Computed values

compound	space group	theory	formation energy [eV/atom]	expt.
hexagonal RaMo3Te3	P6_3/m, hexagonal	r²SCAN+rVV10	-0.7	-
tetragonal LaCu2Sb2	P4/nmm, tetragonal	DFT (r2SCAN)	-0.6	-
monoclinic NaNO3	Cc, monoclinic	DFT (PBEsol)	-1.0	NaNO3 (R-3c): formation enthalpy = -467.85 kJ/mol, or -0.96979 eV/atom (298 K)
rhombohedral Na2ThTeO6	R-3, rhombohedral	DFT (r2SCAN)	-2.3	-